DFT results

- monoclinic (P21/c) Hf0.5Zr0.5O2 with uncompensated vacancies on 1.56% of the O sites, clamped to the polar phase's (111) plane at 0% biaxial strain, in its own lowest orientation, one quasi-random Hf16Zr16O63 cell: r2SCAN (remark: not checked against measurements; the monoclinic phase is strongly distorted) calculated energy gap (counting any defect levels) 1.8 eV
- amorphous Al2O3 film surface with an areal OH density of 7.2/nm², reaction W(CO)6 → W(CO)5* + CO at a full inhibitor layer of (dimethylamino)trimethylsilane (bound by SiMe3(NMe2) + H* → SiC3H9* + C2H7N; 2.7 per nm²), 1.11 nm² surface unit cell: optB88-vdW//r2SCAN+rVV10 (remark: not checked against measurements; one patch of a glass that a learned potential made; the slab has a lower form) apparent barrier (transition state vs. separated reactants) 2.13 eV, barrier height measured from the adsorbed state 2.97 eV, change in transition-state energy due to the inhibitor (inhibited − uninhibited, most favorable site on each) 1.74 eV, energy change of reaction from isolated reactants to adsorbed products 1.93 eV, ΔEr for non-interacting reactants going to non-interacting products 1.22 eV
- HNMe2 adsorbed on fluorinated bixbyite Y2O3(111), with 3.1 bridging F per nm², coverage 0.52 per nm², intact: r2SCAN+rVV10 surface preparation energy (distortion to the adsorption geometry) 0.08 eV, molecular deformation energy on adsorption 0.02 eV, adsorbate-slab interaction energy, excluding deformation energies -1.36 eV, nonlocal vdW term of the adsorption energy -0.27 eV
- anatase titanium dioxide (#141), Al_{Ti}–V_{O}, lowest formation energy configuration for each q: HSE06 (remark: an unsure charge correction; not checked against measurements) change in charged-state formation energy at EF = VBM, q = +1, hydrostatic ΔV/V = +1.5% -101 meV, ΔE_form (+2% biaxial strain, (001) plane, q = +1, EF at VBM) -124 meV, change in defect formation energy at +1% strain under uniaxial stress along [100] for charge state +1, most favorable orientation, Fermi level at the VBM -104 meV